Calculations on an O atom (neighbours In at 2.15 Å (which has 4 O), In at 2.16 Å (6 O), Zn at 2.27 Å (5 O), In at 2.29 Å (5 O); 3.55 Å from the defect) at an O vacancy holding one H (charge 0; as H on metal; the missing O was bonded to 2 In and 1 Ga; nearest metals Ga at 1.7 Å, In at 2.6 Å, Ga at 2.9 Å, Zn at 3.2 Å and Ga at 3.5 Å) in low-density a-InGaZnO4 (ρ = 5.53 g/cm³) with HSE06 on r2SCAN geometries (remark: a learned potential made the glass; it may ionize in a larger cell; this form is never the stable one in HSE06) yield a s-projected atomic spin population (PAW sphere) of 0.010 electrons and a l = 1 projected spin population in the atom's PAW augmentation sphere of 0.046 electrons.